DFT results

Task: estimate the Boltzmann equation in r2SCAN result for tetragonal LuVRh<sub>2</sub>SbAs (space group P-4m2) (temperature: 300).
Answer: average lattice thermal conductivity at 300 K from the Boltzmann transport equation with r2SCAN 9.15 W/(m·K), κ<sub>lat</sub> along the lowest-conductivity axis (T = 300 K, BTE, r²SCAN) 8.31 W/(m·K), anisotropy factor κ<sub>lat</sub>(max)/κ<sub>lat</sub>(min) at T = 300 K from the BTE with the r2SCAN meta-GGA 1.15, mean fractional phonon linewidth at T = 300 K from r²SCAN Boltzmann transport calculations 0.69 % and Wigner coherence term as a fraction of the total lattice thermal conductivity at 300 K (r2SCAN, Boltzmann transport) 0.82 %

Q: What does r2SCAN+rVV10 give for triclinic CuZnGe<sub>3</sub>P<sub>5</sub> (space group P1) (temperature: 300)?
A: The lattice thermal conductivity along [001] at 300 K obtained by solving the BTE with r2SCAN force constants is 35.23 W/(m·K) and the increase in lattice thermal conductivity on isotopic purification at 300 K (dispersion-corrected r2SCAN) is 8.2 %.

Q: What does AMSET without the carriers' screening of phonons (r2SCAN's bands fitted to HSE06's, with spin-orbit coupling) give for orthorhombic KBaBiUO<sub>7</sub> (space group Ama2)?
A: The electron mobility at 900 K (AMSET) is 1 cm²/(V s), the maximum n-type power factor at 900 K (AMSET) is 1.2 μW/(cm K²), the AMSET thermopower at n = 10¹⁹ cm⁻³ and T = 900 K is -425 μV/K, the peak n-type ZT at 900 K with an assumed lattice thermal conductivity is 0.11, the μ<sub>e</sub> (AMSET, 900 K, second-best axis) is 2 cm²/(V s) and the Fröhlich scattering rate for electrons in the pristine material at 900 K is 737.1 per ps.

Q: What does DFT-HSE06 give for hexagonal MoSi<sub>2</sub>N<sub>4</sub> (space group P6<sub>3</sub>/mmc)?
A: The average volume per atom is 10.9 A^3/atom.

Q: What does DFT-r2SCAN give for tetragonal Mo<sub>2</sub>Si (space group I4/mcm)?
A: The elastic shear modulus is 129 GPa and the tensile modulus is 333 GPa.

Q: What does DFT-r2SCAN give for the (01-15) rhombohedral Hf<sub>3</sub>CN surface (space group R3m)?
A: The E<sub>surf</sub> is 1.82 J/m2.

Q: What does DFT-HSE06 give for cubic HgSi<sub>3</sub>C<sub>3</sub> (space group Pm-3n)?
A: The theoretical band gap is 1.10 eV.

Q: What does DFT-r2SCAN give for ReGaGe (space group I4mm)?
A: The E<sub>f</sub> is -0.04 eV/atom.